First-principles data

compound	functional	remark	ΔH<sub>f</sub> [eV/atom]
NiAs-type titanium arsenide	DFT (PBEsol)	doubtful: it includes the strain energy of another functional's geometry	-0.96